* Mg3Cd3S4Te2 (P3m1, No. 156): MACE-MPA-0 (machine-learned potential) bulk modulus 44 GPa
* barium silver selenide (Ba2Ag2Se3) (C2/m, No. 12): SevenNet-0 (machine-learned potential) bulk modulus 37 GPa
* MgLaAg2Hg2 intermetallic (P-3m1, No. 164): PET-MAD-S 1.6 (machine-learned potential) bulk modulus 64 GPa
* Ti4N (Pm-3m): DFT-PBEsol bulk modulus 170 GPa
* Rh4Sn7Pb intermetallic (P-43m, No. 215): MACE-MPA-0 (machine-learned potential) bulk modulus 80 GPa
* RuTi intermetallic (R-3m, No. 166): PET-OMAD-S (machine-learned potential) bulk modulus 206 GPa
* GdCuO2 (P63/mmc): hybrid DFT (HSE06) bulk modulus 120 GPa
* cesium rubidium calcium antimonide (CsRbCa2Sb2) (P4mm, No. 99): DFT-PBEsol bulk modulus 19 GPa
* Ta2V2CN3 (P3m1, No. 156): DFT-PBEsol bulk modulus 336 GPa
* strontium calcium nitride (SrCaN12) (F222, No. 22): DFT-PBEsol bulk modulus 45 GPa
* BaLa2Se3 (P-3m1): hybrid DFT (HSE06) bulk modulus 59 GPa
* In2AlP2As (P-3m1, No. 164): hybrid DFT (HSE06) bulk modulus 88 GPa
* calcium magnesium selenide (Ca3MgSe4) (Pm-3m, No. 221): DFT-PBEsol bulk modulus 54 GPa
* calcium scandium antimonide (CaScSb) (P4/nmm, No. 129): hybrid DFT (HSE06) bulk modulus 52 GPa
* CaCr2As2 (P-3m1): PET-OMat-S (machine-learned potential) (remark: not the ground state) bulk modulus 48 GPa
* Pb6Bi3IBr2 (C2/m, No. 12): DFT-PBEsol bulk modulus 34 GPa
* FePt4Ni4 intermetallic (I4/mmm, No. 139): DFT (r2SCAN) bulk modulus 233 GPa
* Cd2Be4S5Se (R3m, No. 160): PET-OMAD-S (machine-learned potential) bulk modulus 74 GPa
* HfV5Sn2 intermetallic (P-4m2, No. 115): PET-OMat-S (machine-learned potential) bulk modulus 129 GPa
* indium gallium antimonide (In3Ga2Sb5) (R3m, No. 160): PET-OMAD-S (machine-learned potential) bulk modulus 44 GPa
* InGa4As5 (R3m): PET-MAD-S 1.6+D3(BJ) (machine-learned potential) bulk modulus 63 GPa
* MoRh2Zn (P4/mmm): PET-OMat-S (machine-learned potential) bulk modulus 203 GPa
* ZnIr2Sn2 intermetallic (P-3m1, No. 164): DFT-PBEsol bulk modulus 159 GPa
* Ta2WSiC4 (P3m1, No. 156): hybrid DFT (HSE06) bulk modulus 234 GPa